DFT results

Within PET-OMAD-S (machine-learned potential), MgCuAl (space group Imma, orthorhombic) (at a pressure of 10 GPa) is found to have a cell volume per atom of 14.0 Å³/atom.
Within DFT-HSE06, Sc2AlF9 (space group P-3m1) (-1.6% biaxial strain in the (0001) plane) is found to have a cell volume per atom of 14.6 Å³/atom.
CaNb2Pt2 (space group I4/mmm, tetragonal) was studied in rVV10, where its cell volume per atom equals 21.4 Å³/atom.
Within DFT-PBEsol, ordered In0.75Al0.25As (space group Pmm2, orthorhombic) is found to have a cell volume per atom of 26.7 Å³/atom.
Within N12, YAuZnAl2 (space group I4mm, tetragonal) is found to have a cell volume per atom of 18.6 Å³/atom.
Within DFT-r2SCAN, BaSrPdGa (space group R3m) is found to have a cell volume per atom of 36.7 Å³/atom.
Sr2Rh (space group Fm-3m, cubic) was studied in optPBE-vdW, where its cell volume per atom equals 33.0 Å³/atom.
AgCd2GaTe4 (space group I-42m, tetragonal) was studied in DFT-HSE06, where its cell volume per atom equals 33.1 Å³/atom.